DFT results

At the r²SCAN+rVV10 level, hexagonal InGaO₃(0001) grown on rhombohedral YOF(0001) shows a work of separation per unit area of 0.992 J m-2, a closest atomic contact across the interface of 1.85 angstrom and an interface dipole barrier of -0.0448 eV. According to r²SCAN+rVV10, HfO₂(100) (Pca2₁) grown on tetragonal Ca₂ZnN₂(001) has a work of separation per unit area of 1.60 J m-2, a closest atomic contact across the interface of 2.24 angstrom and an interface dipole barrier of 2.95 eV. At the r²SCAN+rVV10 level, P63/mmc Ta2GaC(0001) on P4/nmm Ba2OTe(001) (remark: this method failed a lab check: work of separation) shows a work of separation per unit area of 1.02 J m-2. At the r²SCAN+rVV10 with HSE06 band edges level, a hexagonal GaS(0001)/trigonal CaMg₂N₂(0001) stack shows a valence band step from CaMg₂N₂ to GaS of -1.63 eV and a conduction band step from CaMg₂N₂ to GaS of -2.66 eV. According to r²SCAN+rVV10, hexagonal TaS₂(0001) grown on cubic BaSnO₃(110), lattice match 2 has a closest atomic contact across the interface of 1.60 angstrom and an interface dipole barrier of 1.52 eV. At the r²SCAN+rVV10 with HSE06 band edges level, a rhombohedral KLaTe₂(0001)/orthorhombic BaTiO₃(100) stack shows a valence band step from BaTiO₃ to KLaTe₂ of 3.23 eV and a conduction band step from BaTiO₃ to KLaTe₂ of 1.68 eV. At the r²SCAN+rVV10 level, Fddd TiSi2(010) on P63/mmc AuSn(0001), fit 3 shows a closest atomic contact across the interface of 2.47 angstrom. According to r²SCAN+rVV10, P63mc InN(10-10) on Fd-3m Ge(111) has a work of separation per unit area of 2.08 J m-2, a closest atomic contact across the interface of 1.95 angstrom and an interface dipole barrier of -0.349 eV. At the HSE06 + spin-orbit coupling level, the SiGe (87.5% Ge)/SiGe (31.25% Ge) heterojunction on a (001) Si₀.₅₃₁₂₅Ge₀.₄₆₈₇₅ substrate shows a conduction band step from Si₀.₁₂₅Ge₀.₈₇₅ to Si₀.₆₈₇₅Ge₀.₃₁₂₅ of -0.368 eV, a valence band step from Si₀.₆₈₇₅Ge₀.₃₁₂₅ to Si₀.₁₂₅Ge₀.₈₇₅ of 0.520 eV, a calculated band gap of Si₀.₁₂₅Ge₀.₈₇₅ of 0.760 eV and a calculated band gap of Si₀.₆₈₇₅Ge₀.₃₁₂₅ of 0.912 eV. According to r²SCAN+rVV10 with HSE06 band edges, an orthorhombic NdScO₃(100)/tetragonal CuInS₂(110) stack (remark: 4f levels left out) has a valence band step from CuInS₂ to NdScO₃ of -2.04 eV and a conduction band step from CuInS₂ to NdScO₃ of 2.89 eV. According to r²SCAN+rVV10 with HSE06 band edges, cubic Co₂MnGe(110) on rhombohedral CuCrO₂(011̄2) (remark: this method failed a lab check: a barrier's change between two metals on one substrate) has an electron barrier height of 1.86 eV and a hole barrier height of 1.40 eV. According to r²SCAN+rVV10 with HSE06 band edges, the NaCl(001) (rock salt type)/Au(001) interface has an electron barrier height of 3.43 eV. At the r²SCAN+rVV10 with HSE06 band edges level, hexagonal TaS₂(0001) on cubic CrN(100) (remark: this method failed a lab check: a barrier's change between two metals on one substrate) shows an electron barrier height of 0.799 eV and a hole barrier height of 0.820 eV. According to r²SCAN+rVV10 with HSE06 band edges, the CaF₂(110) (fluorite type)/Sr(001) interface has an electron barrier height of 1.64 eV. At the r²SCAN+rVV10 with HSE06 band edges level, a tetragonal Cs₂HgO₂(001)/cubic Mg₂Ge(110) stack, lattice match 3 shows a valence band step from Mg₂Ge to Cs₂HgO₂ of -0.111 eV and a conduction band step from Mg₂Ge to Cs₂HgO₂ of 2.88 eV. According to r²SCAN+rVV10, cubic LaTe(100) grown on hexagonal AlB₂(101̄2) has a work of separation per unit area of 1.74 J m-2, a closest atomic contact across the interface of 2.53 angstrom and a contact potential difference Φ(LaTe) − Φ(AlB₂) of -2.17 eV.